Compound	Symmetry	System	Theory	Remark	Result
InGaO2	R-3m, No. 166	neutral vacant O site (Va_O)	DFT-r2SCAN	-	ΔM_tot per vacancy 0.00 Bohr magnetons
(11-20)-oriented Hf6CoAl2 surface	P-62m, No. 189	-	DFT-r2SCAN	-	adsorption energy of the undissociated H2 molecule with the r²SCAN meta-GGA -0.42 eV
YGa31O48	P1, No. 1	-	r²SCANh	-	atomic volume 9.4 Å3/atom
(012)-oriented TaNi3 surface	Pmmn, No. 59	NSP calculation	DFT-r2SCAN	-	work function 4.75 eV
CsNdCuTe3	Cmcm, No. 63	-	DFT-r2SCAN	-	atomic volume 37.1 Å3/atom
HfNb3Ga2C2	P3m1, No. 156	-	r²SCAN+rVV10	-	bulk modulus 184 GPa
(013)-oriented BaSm2CoO5 surface	Immm, No. 71	-	r²SCAN+U	with the H2O split	E_ads(H2O) on a metal or metalloid ion -1.60 eV; E_ads(H2O) − E_ads(NH3) on a metal or metalloid ion -0.81 eV
Cr8HfTi7F48	I4/mmm	-	r²SCAN+U	-	atomic volume 15.7 Å3/atom